Simulation summary

Within r2SCAN+SOC, Ni4Ir3Zn (C2/m) is found to have a MCA constant of 5.96 MJ/m³, a magnetocrystalline anisotropy (MCA) of 0.92 meV per magnetic atom, a μ₀H_K of 37 T, a hardness parameter κ of 6.79, an upper bound on (BH)_max of 32 kJ/m³ and a spin magnetization of 0.40 T.

Ir12In2Si7 (#174) was studied in DFT-r2SCAN, where its ε_2 at 3 eV excluding the intraband (Drude) term equals 18 and its ε_2 at 5 eV excluding the intraband (Drude) term equals 9.9.